{"formula": "reactant-side complex along the gas-phase abstraction path from Hf(CH3O)4 + CH3 to Hf(CH3O)3(HCHO) + CH4", "case": "doublet", "xc": "PW6B95-D3(BJ)//ωB97X-D3(BJ)", "remark": "not checked against measurements", "relative enthalpy at 298 K (vs. separated reactants) [kJ/mol]": -9.8}